one-shot HSE06 on r2SCAN+rVV10 orbitals and geometries gives a freestanding (-111)-oriented monoclinic ZrO2 (P21/c) thin film with a thickness of 6 cation layers (clean surfaces, 1 substitutional Y_Zr and 1 H interstitial in a 44 Å² lateral cell, dopants in the second cation layer) (remark: not checked against measurements) an energy of solution with bixbyite Y2O3 and H2O as reactants and monoclinic ZrO2 as product of 0.236 eV per Y. LDA on r2SCAN+rVV10 geometries predicts that an unsupported 6-cation-layer Hf0.5Zr0.5O2 (001) slab cleaved from the antipolar Pbca phase (Miller indices for a 10.0 × 5.2 × 5.1 Å cell, alternating Hf and Zr planes, unpassivated, 2 Y_Hf + 1 V_O per 53 Å² cell, dopants in the surface cation layer) (remark: not checked against measurements; includes a lasting rearrangement of the host) has a ΔE_sol (host + bixbyite Y2O3 → doped host + monoclinic HfO2) of -0.377 eV per Y and a doping-induced shift of the dopant-side vacuum level relative to the far-side vacuum level of -0.11 eV. LDA on r2SCAN+rVV10 geometries gives a free-standing TiO2(110) thin film (rutile, P42/mnm, 6 cation layers) (2×1, no adsorbates, 2 Y_Ti + 1 V_O / 38 Å², dopants mid-film) (remark: not checked against measurements) a solution energy (taking up bixbyite Y2O3 and giving off rutile TiO2) of 0.796 eV per Y and an absolute change on doping in the vacuum-level difference between the two faces of 0.67 eV.